When a Zn atom (bonded to 5 O; to 4 O without the defect; 3.92 Å from the defect) at an O vacancy (charge 0; the missing O was bonded to 1 In and 3 Zn; nearest metals Zn at 1.7 Å, Zn at 1.8 Å, In at 2.2 Å, Zn at 2.7 Å and In at 3.0 Å) in In-Zn-O in the amorphous phase (In:Zn at. ratio 1:2) is calculated with HSE06 on r2SCAN geometries (remark: such values missed their lab check; a learned potential made the glass; it may ionize in a larger cell; includes a lasting rearrangement of the glass), the ⁶⁷Zn C_Q is 18.6 MHz.

We ran HSE06 on r2SCAN geometries on a Zn atom (bonded to 4 O; 2.90 Å from the defect) at an O vacancy (charge 0; the missing O was bonded to 2 Ga and 2 Zn; nearest metals Ga at 1.5 Å, Zn at 1.5 Å, Ga at 1.9 Å, Zn at 2.9 Å and Ga at 3.5 Å) in amorphous Ga-Zn oxide (Ga:Zn = 1:2) (remark: such values missed their lab check; a learned potential made the glass) and found that its ⁶⁷Zn C_Q is 33.6 MHz.

We ran HSE06 on r2SCAN geometries on a Zn atom (neighbours O at 1.97, 1.99 and 2.03 Å; H at 1.56 Å; nearest metal Zn at 2.90 Å; 1.56 Å from the defect) at interstitial H (charge -1; as H on metal; nearest metals Zn at 1.6 Å, Ga at 2.6 Å, Zn at 2.7 Å, Zn at 3.0 Å and Ga at 3.0 Å) in amorphous Ga-Zn oxide (Ga:Zn = 1:5) (remark: such values missed their lab check; a learned potential made the glass; usually not the lowest form at this charge; includes a lasting rearrangement of the glass) and found that its ⁶⁷Zn C_Q is 28.4 MHz and its EFG asymmetry parameter η is 0.89.